Calculations on the Si2Cl6* → SiCl2SiCl3* + Cl* step on NiSi2(111) with Si termination and 7.8 Cl per nm² preadsorbed (1.15 nm² cell) with harmonic transition-state theory on rev-vdW-DF2 (remark: this method missed its lab check on clean surfaces' barriers; the surface itself rearranges; the layer rearranges into a higher form than its reference, and a lower one may exist; the saddle is mainly another motion than the bond's breaking; may be too fast, as any rise to the separated fragments isn't counted) yield a log10 of the forward rate constant in s⁻¹ at 200 °C of -20.0, a log10 of the forward rate constant in s⁻¹ at 300 °C of -14.4, a log10 of the forward rate constant in s⁻¹ at 400 °C of -10.4 and a log10 of the reactive sticking coefficient at 300 °C, neglecting site blocking by the layer of -28.9.